Simulation summary

| crystal | symmetry | case | functional | d_min(P–O), q = +7 [Å] | off-centre displacement of the P atom at charge +7 [Å] |
|---|---|---|---|---|---|
| HfSiO4 | I41/amd | P on O's site | DD-RSH-CAM | 1.48 | 1.45 |
| Y3Al5O12 garnet | - | P_O center | DD-RSH-CAM | 1.50 | 1.54 |